First-principles data

4H-SiC (P63mc) doped with tin to 3.0×10²¹ cm⁻³ (6.25% of the carbon sites), charge-neutral periodic doping, hexagonal site bonded to 4 silicon atoms, cell fixed to the undoped r2SCAN lattice, dopant site symmetry 3m, no spin-orbit interaction / DFT-r2SCAN (remark: not checked against measurements; another form is close in energy, and other methods may prefer it; the doped cell is a semimetal) / shift on doping of the lowest level into which the valence band edge splits: -0.339 eV / spectral weight of the lowest level into which the valence band edge splits: 69 % / shift on doping of the second-lowest level into which the valence band edge splits: 2.510 eV / spectral weight of the second-lowest level into which the valence band edge splits: 7 % / shift on doping of the third-lowest level into which the valence band edge splits: 3.103 eV / spectral weight of the third-lowest level into which the valence band edge splits: 8 %
bulk ZnO (P63mc) in which germanium occupies 6.25% of the zinc positions (impurity density 2.6×10²¹ cm⁻³), periodic charge-neutral doping, pristine r2SCAN lattice constants, SOC not included / HSE06 on r2SCAN geometries (remark: not checked against measurements) / shift on doping of the lowest level into which the valence band edge splits: -0.490 eV / spectral weight of the lowest level into which the valence band edge splits: 9 % / shift on doping of the second-lowest level into which the valence band edge splits: 0.144 eV / spectral weight of the second-lowest level into which the valence band edge splits: 62 %
Si (Fd-3m) with Ga on 0.781% of the Si sites (3.9×10²⁰ cm⁻³), periodic array of neutral dopants, at the undoped r2SCAN lattice, no spin-orbit coupling / LAK on r2SCAN geometries (remark: not checked against measurements) / shift on doping of the lowest level into which the valence band edge splits: -0.475 eV / spectral weight of the lowest level into which the valence band edge splits: 8 % / shift on doping of the second-lowest level into which the valence band edge splits: 0.093 eV / spectral weight of the second-lowest level into which the valence band edge splits: 91 %